Calculated properties

Calculations on a neutral zirconium antisite on the copper site (ZrCu) in tetragonal Zr₂OsCu (No. 123) (32-atom host supercell, chemical potentials taken from the elemental phases) with PBE yield a formation enthalpy of 1.47 eV. With PBE, we obtain for Hf3Zr3N4O6 (Cm) a lattice parameter a of 10.55 angstrom, a unit-cell parameter b of 4.066 angstrom, a c-axis length of 10.64 angstrom and a β (conventional cell) of 90.18 degrees. Calculations on the (101̄0) face of trigonal Ga₅AlN₆ (No. 157) (14.4 Å thin film) with PBE yield an E_surf of 1.65 J/m². With PET-OMat-S (machine-learned potential), we obtain for the (110) surface of HfNiSi (F-43m) (4.0 Å film) an E_surf of 2.07 J/m². Calculations on the (11-20) surface of Si2GeSn (R3m) (8.1 Å film, hydrogen-capped) with PBE yield an E_vac − E_CBM of 3.47 eV. With LDA, we obtain for hexagonal Ni₆PGaSn (No. 174) a ΔEf of -0.37 eV atom⁻¹. Calculations on zinc-site manganese (MnZn) (site 4 of 4) in triclinic MgCdZn₄O₆ (No. 1) (1-in-8 replacement) with HSE06 (remark: doubtful) yield a calculated largest spacing between adjacent energy levels near the Fermi level of 1.264 eV. Calculations on trigonal Cd₃MgZn₂S₄Se₂ (No. 156) with LDA yield an orientationally averaged effective hole mass (harmonic average) of 0.316 m_0 and an enthalpy of mixing ΔH_mix from the P3m1 end members Cd₃Zn₃S₄Se₂ and Cd₃Mg₃S₄Se₂ of 13.99 meV atom⁻¹.